Simulation summary

When VCoSi [F-43m] (+2% uniaxial strain along [001]) is calculated with PET-OMat-S+D3(BJ) (machine-learned potential), the E(ε) − E(0) is 3.757 meV/atom and the uniaxial stress (tension positive) is 4.779 GPa.
We ran r2SCAN+rVV10 on orthorhombic ordered Sn0.625Ge0.375O [Imm2, orthorhombic] (+2.25% isotropic strain within the (001) plane) and found that its E(ε) − E(0) is 10.22 meV/atom and its mean in-plane stress σ∥ (positive = tensile) is 4.409 GPa.
We ran DFT-PBE on tetragonal HfO8Si2Sn [I-4, tetragonal] (remark: doubtful: it includes the strain energy of another functional's geometry) and found that its formation energy is -2.5 eV/atom.
We ran DFT-PBEsol on a nanosheet of ordered AlSe0.5S0.5 and found that its a is 3.630 Å, its average nearest-neighbor distance is 2.382 Å, its vertical height h between the lowest and highest atoms is 4.844 Å, its d_min(S–first shell) is 2.339 Å and its longest S–neighbour distance in the first coordination sphere is 2.339 Å.